At the r2SCAN+rVV10 level, amorphous Al₂₁.₅Li₁₅.₇Si₇.₆O₅₅.₃ (remark: a learned potential made the glass) shows an electronic dielectric constant of 2.55 and a static dielectric constant of 8.02.

At the r2SCAN+rVV10 level, amorphous Al₁₄.₈Ta₁₃.₁Hf₅.₇O₆₆.₄ (remark: a learned potential made the glass) shows a harmonic heat capacity (100 K) of 0.136 J/(g K), a harmonic heat capacity (150 K) of 0.211 J/(g K), a harmonic heat capacity (200 K) of 0.273 J/(g K), a harmonic heat capacity (250 K) of 0.323 J/(g K), a harmonic heat capacity (300 K) of 0.361 J/(g K) and a harmonic heat capacity (400 K) of 0.412 J/(g K).

At the r2SCAN+rVV10 level, amorphous GeSe₉ (remark: a learned potential made the glass; this method failed its lab check; its conductivities tend to be low) shows a Allen-Feldman thermal conductivity (600 K) of 0.131 W/(m K).

At the r2SCAN meta-GGA level, carbon at the oxygen position (C_O) in amorphous ZrSiO₄ (mean value for the sites sampled) (remark: the same calculation in HSE06 failed its lab check; a learned potential made the glass) shows a transition level above valence band (0/-2) of 2.99 eV and a transition level above valence band (+1/-2) of 2.82 eV.